{"compound": "wolframite-type MgMoO4", "system": "Mo monovacancy", "method": "r2SCAN with HSE06 band edges", "luminescence band width at room temperature for capture of a hole by the defect with charge -2 [eV]": 0.65}
{"compound": "O12Y4Zr3", "space_group": "P-1", "system": "N-for-O substitution, lattice site 2i, frac. coords [0.17, 0.43, 0.57]", "method": "r2SCAN with HSE06 band edges", "luminescence band width at room temperature for capture of an electron by the defect with charge 0 [eV]": 0.71}